{"formula": "H_i in the interfacial region of Si₃N₄ on Si(001)", "case": "0.3 Å into the Si from interface 2, bonded to 1 N at charge +1, bonded to 1 N at charge -1", "xc": "TASK", "remark": "one site in one model; one charge is only metastable; the H stays a proton, with its electrons on the stack's own atoms; the same calculation in HSE06 missed its lab check", "0/-1 CTL with respect to the VBM of Si [eV]": 1.02}
{"formula": "regular Si-Si bond near the interface of SiO2 on Si(001) under 1.5% biaxial compression", "case": "1.5 Å into the Si from interface 1, at a site bonded to 1 O + 3 Si", "xc": "HSE", "remark": "one site in one model; one charge is only metastable; a lower state of another sort isn't counted; this method missed its lab check", "+2/0 CTL with respect to the VBM of Si [eV]": -0.60, "E_CBM(Si) − ε(+2/0) [eV]": 1.55, "E_t − E_v (+2/0), a-SiO₂ [eV]": 2.94, "E_C − E_t (+2/0, a-SiO₂) [eV]": 4.54}
{"formula": "near-interface O vacancy in HfSiO₄/Si(001)", "case": "5.7 Å into the amorphous HfSiO4 from interface 2, the lower (001) face of Si against HfSiO4, at a site bonded to 2 Si", "xc": "r²SCAN", "remark": "one site in one model; one charge is only metastable; not converged with the cell's size; a lower structure may be missing; the same calculation in HSE06 missed its lab check", "+2/0 CTL with respect to the VBM of Si [eV]": -0.42}
{"formula": "near-interfacial V_Si center in a Si₄O₅N₂-on-Si(001) stack", "case": "8.9 Å into the Si from interface 2, at a site bonded to 4 Si", "xc": "r²SCAN", "remark": "one site in one model; a nearby site is lower; a lower state of another sort isn't counted; a broken-symmetry spin state; the same calculation in HSE06 missed its lab check", "0/-1 CTL with respect to the VBM of Si [eV]": 0.52}